According to r2SCAN, a stack of HfO2/nitrided SiO2 on Si(001) (interface 2, the first interface of SiO2 with HfO2) (remark: one small model of the interface; the same calculation in HSE06 missed its lab check) has a valence band maximum of amorphous SiO2 relative to that of amorphous HfO2 of -0.24 eV and an electron barrier height from the amorphous SiO2 CBM to the amorphous HfO2 CBM of -1.68 eV.
According to ωB97M-V//ωB97X-D3(BJ), the ionizing electron–SnH(OH)2 collision producing SnH(OH) + OH⁺ + 2e in the gas phase (remark: not checked against measurements) has a thermodynamic threshold energy at 0 K of 15.34 eV.
At the RPBE//rev-vdW-DF2 level, CH3CH2CH2CH3 surface species on a RuAl(100) slab with aluminum termination (remark: the same calculation in rev-vdW-DF2 missed its lab check) shows an adsorbate binding energy (negative = attractive) of 0.15 eV and a reaction energy of formation from gaseous CH4 and gaseous H2 of 2.54 eV.
At the r2SCAN level, B at the coincidence interface of Mo(001) with TiN(001) (one solute atom per 0.79 nm², matched at 8:9 surface cells, rotated by 45°, TiN strained by -0.7% and -0.7%) (remark: not checked against measurements; an idealized interface, with no sites tried inside the TiN) shows an energy to move a solute from an interstitial site in bulk Mo to the Mo fracture surface (negative if bound) of -3.36 eV.
According to r2SCAN+rVV10, monoclinic (P21/c) HfO2 with Al on 12.5% of the cation sites and compensating vacancies on 3.12% of the O sites (clamped to the polar phase's (111) plane at -2% biaxial strain, in its own lowest orientation, one quasi-random Hf28Al4O62 cell) has a mean atomic charge of Al from Bader analysis of 2.59 e, a mean atomic charge of Hf from Bader analysis of 2.72 e and a mean atomic charge of O from Bader analysis of -1.39 e.
According to r2SCAN+rVV10, the reaction HfCp(OMe)3 → C8H13HfO3* + H* (by C-H scission; HfCp(OMe)3 = (cyclopentadienyl)trimethoxohafnium) on clean (111) surface of copper (surface cell area 0.88 nm²) (remark: not checked against measurements) has a reaction energy from the separated reactants to the adsorbed products, with the surface annealed of -1.22 eV.
According to ωB97M-V without VV10//ωB97X-D3(BJ), gaseous PtF (name: platinum monofluoride) (remark: not checked against measurements) has a mean static electronic polarizability ⟨α⟩ of 4.78 Å3.
According to DD-RSH-CAM, Ge on Hf's site in 1T-HfS2 (space group P-3m1) (remark: a charge may not be stable) has a trap level Et − Ev (0/2+) of 0.21 eV, a trap depth Ec − Et (0/2+) of 1.83 eV, a trap level Et − Ev (-/0) of 1.36 eV, a trap depth Ec − Et (-/0) of 0.68 eV, a trap level Et − Ev (2-/-) of 1.43 eV and a trap depth Ec − Et (2-/-) of 0.61 eV.
At the RPBE//rev-vdW-DF2 level, SiF2N(CH3)2(a) → SiFN(CH3)2(a) + F(a) on CoSi(100)-Co/Si shows an activation energy from the adsorbed reactant of 1.17 eV.
According to r2SCAN+rVV10, the etch step *CoCl + *Cl → CoCl2(g) (the Co is an adatom, and takes Cl from the terrace) on Co(0001) with a terrace Cl density of 7.1 per nm² (0.84 nm² supercell) (remark: not checked against measurements; the open-shell product is less sure) has an overall barrier including desorption (largest rise from any state to a later one) of 2.36 eV.
At the scalar-relativistic CCSD(T) level, an isolated pair of neutral Si and Zn atoms (lowest electronic state found, relative to the separate atoms) (remark: not checked against measurements) shows an energy relative to the separated atoms at R = 1.8 Å of 1.422 eV, an energy relative to the separated atoms at R = 2 Å of -0.066 eV and an energy relative to the separated atoms at R = 2.2 Å of -0.612 eV.
At the r2SCAN level, an O atom (bonded to 2 In and 2 Zn; 2.53 Å from the defect) at an O vacancy holding two H (charge +2; as one H on metal and a hydroxyl; the missing O was bonded to 2 In and 1 Ga; nearest metals Ga at 1.7 Å, In at 2.0 Å, In at 2.4 Å, Ga at 3.3 Å and Zn at 3.8 Å) in low-density amorphous InGaZnO4 (4.75 g/cm³) (remark: not checked against measurements; a learned potential made the glass; without the cell's charged background, about 0.2 eV higher per unit of positive charge; with the core hole its sign may differ) shows an O 1s XPS binding energy shift (initial-state approximation) referenced to the mean of all O sites in the defect-free film of 0.33 eV and an O 1s BE shift (initial state only, same atom, defective minus pristine) of 0.62 eV.
At the PBEsol level, perovskite SrTiO3 with 1 Ga and 1 Nb both substituting for Ti per 4 formula units (most stable of the configurations tested, unstressed, P4 space group) (remark: not checked against measurements) shows a lowest optical phonon frequency ω(Γ) for the 20-atom cell with no LO-TO correction of 47 cm^-1 and an ω_max(Γ) (optical modes, 20-atom cell, no LO-TO splitting) of 826 cm^-1.
At the r2SCAN-D4//ωB97X-D3(BJ) level, the gas-phase abstraction MoH2Cp2 + O → MoHCp2 + OH (remark: the same calculation in ωB97M-V missed its lab check on activation energies; the saddle lies below the separated products) shows a ΔH‡ (298 K, triplet path, vs. separated reactants) of -167.2 kJ mol⁻¹.
At the transition-state theory on r2SCAN+rVV10 level, the reaction Mo(cht)(CO)3 → C10H7MoO3* + H* (by C-H scission, on the surface's metal atoms; Mo(cht)(CO)3 = tricarbonyl(cycloheptatriene)molybdenum) at a full inhibitor layer of acetic acid (bound by AcOH → C2H3O2* + ½ H2; 5.6 per nm²), less one molecule per cell, on pristine TiN(100) (1.78 nm² supercell, gas pressure 10 Pa) (remark: not checked against measurements; assumes that the H is carried off; with estimated vibrations) shows a log₁₀ of the net reaction rate per surface site (s⁻¹) at 150 °C, side reactions ignored of -16.4, a log₁₀ of the net reaction rate per surface site (s⁻¹) at 250 °C, side reactions ignored of -13.9 and a log₁₀ of the net reaction rate per surface site (s⁻¹) at 350 °C, side reactions ignored of -12.2.
At the r2SCAN-D4//PBE0-D3(BJ) level, the gas-phase reaction SiH2Cl2 + HF → SiHFCl2 + H2 shows a reaction enthalpy ΔHr at T = 298 K of -138.0 kJ mol⁻¹.
At the r2SCAN with semicore states level, an In atom (bonded to 6 O at 2.11 to 2.24 Å) in In-Ga-Zn oxide (amorphous, 4:1:1 metal atomic ratio) (no defects, quench #1) (remark: such values missed their lab check, which had only other elements; a learned potential made the glass) shows a QCC C_Q for In-115 of 138 MHz.
According to r2SCAN+rVV10, the reaction Ge2H6(g) + H* → GeH3* + GeH4(g) (exchange with a surface group; the molecule's Ge atom gives one of its own H atoms to the leaving group, and takes the surface's) at a surface Ge atom on H-passivated Ge(111) (1.25 nm² supercell) (remark: the saddle covers only part of the step) has a lower bound on ν‡ (imaginary mode, absolute value) of 278 cm^-1.
At the rev-vdW-DF2 level, Al(CH3)2F adsorbed on Al/Ir-terminated IrAl(110) shows a shortest Al–Ir bond length between adsorbate and surface of 2.47 Å, a nearest-neighbour distance from adsorbate Al to surface Al of 2.75 Å, a shortest C–Ir bond length between adsorbate and surface of 2.23 Å, a shortest F–Al bond length between adsorbate and surface of 1.91 Å, a largest Al-C bond length inside the adsorbate of 2.43 Å and an Al–F bond length in the adsorbate of 1.83 Å.
According to r2SCAN+rVV10, the reaction H* + H* → H2(g) (recombinative desorption) at neighbouring atoms of two dimers in one row (Si-H and Si-H) on otherwise clean Si0.25Ge0.75(001)-(2×1) coherently strained to Si (−3.0% strain) (2.36 nm² supercell) (remark: this method missed its lab check on barriers; a state with two lone dangling bonds may have a lower, spin-polarized form; one random arrangement of the alloy) has an activation barrier of 1.97 eV and a reverse activation barrier measured from the adsorbed final state of 0.28 eV.
At the r2SCAN level, an O atom (bonded to 2 In and 1 Ga at 1.80 to 2.15 Å) in In-Ga-Zn oxide (amorphous, 2:2:1 metal atomic ratio) (no defects, quench #6) (remark: such values missed their lab check; a learned potential made the glass) shows a nuclear quadrupole coupling constant C_Q of ¹⁷O of 5.27 MHz and a ηQ of 0.39.
At the r2SCAN on HSE06 geometries level, the V_{C}-As_{Si} associate in 4H-SiC (space group P63mc) (4H polytype, charge 0, spin 1/2, on the hexagonal site of Si and the quasi-cubic site of C, about Cs symmetry, nucleus: As with 3 C at 1.97 to 2.01 Å, part of the defect, 3.07 Å from the atom with the most spin) (remark: the isotropic part lacks core polarization; in a test radical the isotropic part was over 25% off the all-electron value) shows a ⁷⁵As isotropic hfcc of 18.9 MHz and a b(⁷⁵As) (anisotropic hf term, A∥ = a + 2b) of -8.42 MHz.
At the r2SCAN+rVV10//rev-vdW-DF2 level, the decomposition of surface-bound RuO(OH) to surface-bound RuO2 and hydrogen adatom on Ru(0001) (remark: the same calculation in rev-vdW-DF2 missed its lab check) shows an activation energy from the adsorbed reactant of 1.11 eV.
At the r2SCAN level, a F_{i} center in hexagonal TaSi2 (space group P6222) (most stable position, F coordination: 1 Si + 2 Ta, F precursor: HF, by-product: H2) (remark: not checked against measurements) shows an E_sol (no ZPE) of 3.73 eV and an E_sol (with ZPE) of 3.70 eV.
At the harmonic transition-state theory on optB88-vdW//rev-vdW-DF2 level, the dissociation step *CH2CC → *CH2C + *C on the Al-terminated (110) facet of Al3Ti (remark: the same calculation in rev-vdW-DF2 missed its lab check on barriers; the saddle has no imaginary mode on a rigid slab) shows a log10(kf/s⁻¹) at 200 °C of 2.6, a log10(kf/s⁻¹) at 300 °C of 4.4, a log10(kf/s⁻¹) at 400 °C of 5.6 and a log10 of the reverse reaction rate per site in s⁻¹ at unit coverages and 300 °C of 8.0.
According to rev-vdW-DF2, an ordered monolayer of the phosphonic acid C11H23O3P (R-PO(OH)2 → RPO3H* + H*, R = undec-10-enyl, H* on a surface anion) on clean Cu2O(111) (3.23 molecules per square nanometre, with 1 in the computational cell) (remark: this kind of calculation missed its lab check; a non-stoichiometric surface may be more stable; includes a rearrangement of the surface) has a coating thickness t (highest atom of the surface before coating to highest atom of the monolayer, H ignored) of 11.5 Å.
According to HSE06, interstitial O2 in amorphous In-Ga-O (In:Ga = 1:1) (site next to a void, relaxing at q = 0 to triplet O2 with no O–metal bonds, Fermi level at the CBM, referenced to gas-phase O2) (remark: a learned potential made the glass; not checked against measurements, and a related check on crystals missed; without dispersion; one site in one model) has a ΔEf (charge 0) of 0.76 eV and a ΔEf (charge -1) of 0.48 eV.
According to scalar-relativistic LDA, the isolated neutral Cu–Lu diatomic system (lowest electronic state found, relative to the separated-atom limit) (remark: not checked against measurements) has an energy relative to the separated atoms at R = 0.8 Å of 394.2 eV, an energy relative to the separated atoms at R = 0.9 Å of 228.8 eV, an energy relative to the separated atoms at R = 1 Å of 137.0 eV, an energy relative to the separated atoms at R = 1.1 Å of 83.13 eV, an energy relative to the separated atoms at R = 1.2 Å of 50.45 eV and an energy relative to the separated atoms at R = 1.3 Å of 30.46 eV.
At the optB88-vdW//rev-vdW-DF2 level, NH3* + O* → NH2* + OH* on Ru/Si-terminated CsCl-type RuSi(110) (remark: not checked against measurements) shows a reaction energy for separately adsorbed reactants and products of 0.35 eV.
At the rev-vdW-DF2//r2SCAN+rVV10 level, the removal of one surface atom as Al(g) on initially bare Al(111), after adsorbing 29.0 F per nm² (0.83 nm² cell) (remark: not checked against measurements; a rebuilt layer, which a real surface needn't reach; an upper bound) shows a removal energy at the easiest site found, with any ligands taken from the surface of 5.74 eV.
According to r2SCAN ΔSCF on r2SCAN+rVV10 geometries, an N atom (in C6H20GeHfN3O3; bonded to 2 C and Hf; one of 3 alike) of the adsorbed product of the step Ge-O-H* + Hf(NMe2)4 → Ge-O-Hf(NMe2)3* + HNMe2 (earlier: GeCl4 binds at O-H and loses Cl as HCl, then H2O replaces the grafted group's Cl with OH, releasing HCl (three times)) on α-cristobalite SiO2(101) with 4.9 single silanols per nm² (coverage 0.61 per nm²) (remark: not checked against measurements; the product may have lower forms) has a N 1s binding energy minus that of N bonded to 2 C and one Hf in Hf(NMe2)4 gas of -0.06 eV, an initial-state term of ΔEB(N 1s), referenced to N coordinated to 2 C and Hf in the free Hf(NMe₂)₄ molecule of 0.45 eV and a ΔBE_final-state(N 1s) vs. N bonded to 2 C and Hf in Hf(NMe2)4(g) of -0.51 eV.
According to transition-state theory on rev-vdW-DF2//r2SCAN+rVV10 (no better than guessing on published processes), the initial uptake of tetrakis(dimethylamido)molybdenum after the inhibitor aniline (100 Pa; a layer with a one-molecule gap in each cell wherever it stays) on adsorbate-free Mo(110) against non-crystalline Si3N4 with 4.3 NH2 and 4.3 NH per square nanometre (gas-phase precursor at a pressure of 10 Pa) (remark: this method missed its lab check on sticking probabilities; first steps on ideal surfaces, not a film's selectivity; one patch of a glass that a learned potential made; the reference surface relaxed to a lower form; the slab has a lower form; this approach missed its lab check on selectivity; uptake on Mo(110) may be too high) has a log10 of the uptake rate ratio of Mo(110) to Si3N4 at 150 °C of 4.7, a log10 of the uptake rate ratio of Mo(110) to Si3N4 at 250 °C of 3.3 and a log10 of the uptake rate ratio of Mo(110) to Si3N4 at 350 °C of 2.4.